Ni4Hf3 in I4/mmm by GGA-PBEsol => formation energy -0.35 eV/atom
Ga3Te4 in C2/m by HSE (remark: doubtful: it includes the strain energy of another functional's geometry) => formation energy -0.25 eV/atom